GGA-PBEsol run on BaAu₂GeTe₄ (I222) (remark: doubtful: it relaxed to a cell whose proportions differ from the given one's by over 8%; without LO-TO splitting) finished: highest optical phonon frequency at Γ = 216 1/cm
PET-OMat-S (machine-learned potential) run on ZrAuGa (F-43m) (remark: without LO-TO splitting) finished: highest optical phonon frequency at Γ = 188 1/cm
MACE-MPA-0 (machine-learned potential) run on Y₆MnSn₂ (P-62m) (remark: without LO-TO splitting) finished: highest optical phonon frequency at Γ = 157 1/cm
PET-OMAD-S+D3(BJ) (machine-learned potential) run on BiSb3SeTe5 (Cm) (remark: without LO-TO splitting) finished: highest optical phonon frequency at Γ = 166 1/cm
GGA-PBEsol run on Nb₆Mo₅Ge (Immm) (remark: without LO-TO splitting) finished: highest optical phonon frequency at Γ = 258 1/cm
GGA-PBEsol run on YSc₂ZrSb₂ (I4mm) (remark: without LO-TO splitting) finished: highest optical phonon frequency at Γ = 262 1/cm
GGA-PBEsol run on CaScNi₂Al₄ (Amm2) (remark: without LO-TO splitting) finished: highest optical phonon frequency at Γ = 362 1/cm
MACE-MPA-0 (machine-learned potential) run on HfTaGe (I4/mmm) (remark: without LO-TO splitting) finished: highest optical phonon frequency at Γ = 225 1/cm
rVV10 run on ZrSn₃Se₈ (P2/m) (remark: doubtful: it relaxed to a cell whose proportions differ from the given one's by over 8%; without LO-TO splitting) finished: highest optical phonon frequency at Γ = 223 1/cm
MACE-MPA-0 (machine-learned potential) run on Fe₉Ge (C2/m) (remark: without LO-TO splitting) finished: highest optical phonon frequency at Γ = 266 1/cm
PET-OMAD-S (machine-learned potential) run on V₆Au (R-3) (remark: without LO-TO splitting) finished: highest optical phonon frequency at Γ = 290 1/cm
PET-OMat-S (machine-learned potential) run on NbAu₄ (I4/m) (remark: without LO-TO splitting) finished: highest optical phonon frequency at Γ = 150 1/cm
GGA-PBEsol run on CoNi2Ga6 (P-3m1) (remark: without LO-TO splitting) finished: highest optical phonon frequency at Γ = 240 1/cm
MACE-MPA-0 (machine-learned potential) run on GaPbIO₆ (P312) (remark: without LO-TO splitting) finished: highest optical phonon frequency at Γ = 646 1/cm
PET-MAD-S 1.6 (machine-learned potential) run on LaRhGa (P-62m) (remark: without LO-TO splitting) finished: highest optical phonon frequency at Γ = 176 1/cm
GGA-PBEsol run on Ru4Ni3 (C2/m) (remark: without LO-TO splitting) finished: highest optical phonon frequency at Γ = 261 1/cm
r2SCAN meta-GGA run on ordered In₀.₅Al₀.₅S (C2) (remark: without LO-TO splitting) finished: highest optical phonon frequency at Γ = 514 1/cm
GGA-PBEsol run on In2Ga2PSb3 (P3m1) (remark: without LO-TO splitting) finished: highest optical phonon frequency at Γ = 325 1/cm
GGA-PBEsol run on La₂PdZn (P2₁/m) (remark: without LO-TO splitting) finished: highest optical phonon frequency at Γ = 155 1/cm
GGA-PBEsol run on Co₄Pd₃ (Immm) (remark: without LO-TO splitting) finished: highest optical phonon frequency at Γ = 269 1/cm
MACE-MPA-0 (machine-learned potential) run on ordered Hf₀.₅Ti₀.₅Si₀.₅Ge₀.₅ (P2₁/m) (remark: without LO-TO splitting) finished: highest optical phonon frequency at Γ = 389 1/cm
GGA-PBEsol run on NaFeH₃ (P6₃/mmc) (remark: without LO-TO splitting) finished: highest optical phonon frequency at Γ = 1423 1/cm
GGA-PBEsol run on Sc2TeS (R3m) (remark: without LO-TO splitting) finished: highest optical phonon frequency at Γ = 348 1/cm
SevenNet-l3i5 (machine-learned potential) run on Ti₄Nb₄Ir (I4/mmm) (remark: without LO-TO splitting) finished: highest optical phonon frequency at Γ = 212 1/cm
PET-OMat-S (machine-learned potential) run on ordered Sn₀.₅Ge₀.₂₅Si₀.₂₅ (Ama2) (remark: without LO-TO splitting) finished: highest optical phonon frequency at Γ = 341 1/cm
GGA-PBEsol run on ScZrRuGa (P4mm) (remark: without LO-TO splitting) finished: highest optical phonon frequency at Γ = 277 1/cm
PET-OMAD-S+D3(BJ) (machine-learned potential) run on ordered WSe₁.₅Te₀.₅ (P2/m) (remark: without LO-TO splitting) finished: highest optical phonon frequency at Γ = 300 1/cm
MACE-MPA-0 (machine-learned potential) run on Pt₃Pd (P6₃/mmc) (remark: without LO-TO splitting) finished: highest optical phonon frequency at Γ = 181 1/cm
MACE-MPA-0 (machine-learned potential) run on CsK₂OsO₄ (I-4m2) (remark: without LO-TO splitting) finished: highest optical phonon frequency at Γ = 753 1/cm
GGA-PBEsol run on CaCu₂As₂ (P4/nmm) (remark: without LO-TO splitting) finished: highest optical phonon frequency at Γ = 254 1/cm
PET-MAD-S 1.6 (machine-learned potential) run on Ba₂GaSnAs (P2₁/m) (remark: without LO-TO splitting) finished: highest optical phonon frequency at Γ = 250 1/cm
EAM (force field) run on Mg₄Co (C2/c) (remark: doubtful: it relaxed to a cell whose proportions differ from the given one's by over 8%; without LO-TO splitting) finished: highest optical phonon frequency at Γ = 289 1/cm